Calculated properties

Within PBE, Li4TaBiNb2O12 (R3) (remark: doubtful: it includes the strain energy of another functional's geometry) is found to have a ΔEf of -2.24 eV atom⁻¹.